{"formula": "Sc4Co", "sg": "I4/m", "case": "+1% biaxial strain in the (100) plane", "xc": "hybrid DFT (HSE06)", "average DOS within approximately ±0.2 eV of the Fermi level [states/eV per atom]": 0.766, "strain-induced change in total energy [meV/atom]": 0.388, "average in-plane stress (tensile positive) [GPa]": 0.643}
{"formula": "Ti3Sn", "sg": "Pm-3m", "case": "-0.5% axial strain in the [111] direction", "xc": "HSEsol", "average DOS within approximately ±0.2 eV of the Fermi level [states/eV per atom]": 0.819, "strain-induced change in total energy [meV/atom]": 0.349, "uniaxial stress σ (positive in tension) [GPa]": -1.325}
{"formula": "AuSnIn2", "sg": "Pm", "case": "at the lattice parameters of AuAgIn2", "xc": "HSEsol", "average DOS within approximately ±0.2 eV of the Fermi level [states/eV per atom]": 0.318, "average Fermi velocity [10⁵ m/s]": 11.35}
{"formula": "Ti2CuAl", "sg": "Amm2", "xc": "hybrid DFT (HSE06)", "average DOS within approximately ±0.2 eV of the Fermi level [states/eV per atom]": 0.719, "average Fermi velocity [10⁵ m/s]": 3.206}
{"formula": "TaMoPt2Al4", "sg": "Pmmm", "xc": "hybrid DFT (HSE06)", "average DOS within approximately ±0.2 eV of the Fermi level [states/eV per atom]": 0.326}
{"formula": "CaScZn4", "sg": "F-43m", "xc": "DFT (LDA)", "average DOS within approximately ±0.2 eV of the Fermi level [states/eV per atom]": 0.478}
{"formula": "ZnBiP", "sg": "I2_12_12_1", "xc": "DFT-PBEsol", "average DOS within approximately ±0.2 eV of the Fermi level [states/eV per atom]": 0.034}
{"formula": "Ti2Ni3Al", "sg": "P4/mmm", "xc": "hybrid DFT (HSE06)", "average DOS within approximately ±0.2 eV of the Fermi level [states/eV per atom]": 0.586, "G_Hill [GPa]": 65.90, "Young's modulus (Voigt–Reuss–Hill average) [GPa]": 174.8, "second-order elastic constant C11 [GPa]": 235.2, "second-order elastic constant C12 [GPa]": 119.0, "second-order elastic constant C13 [GPa]": 140.7}
{"formula": "SnSeTe", "sg": "P-3m1", "xc": "hybrid DFT (HSE06)", "average DOS within approximately ±0.2 eV of the Fermi level [states/eV per atom]": 0.419}
{"formula": "tetrapalladium sulfide (Pd4S)", "sg": "P-42_1c", "case": "+3.6% axial strain in the [100] direction", "xc": "DFT (r2SCAN)", "average DOS within approximately ±0.2 eV of the Fermi level [states/eV per atom]": 0.522, "strain-induced change in total energy [meV/atom]": 7.742, "uniaxial stress σ (positive in tension) [GPa]": 4.564}
{"formula": "MnSiAl", "sg": "P4_2/mmc", "xc": "hybrid DFT (HSE06)", "average DOS within approximately ±0.2 eV of the Fermi level [states/eV per atom]": 0.331, "degree of spin polarisation around E_F [%]": -19.59, "largest on-site spin moment [Bohr magnetons]": 3.360}
{"formula": "SrTiSb", "sg": "I4/mmm", "case": "+1% biaxial strain in (110), no Poisson relaxation", "xc": "DFT (LDA)", "average DOS within approximately ±0.2 eV of the Fermi level [states/eV per atom]": 1.171}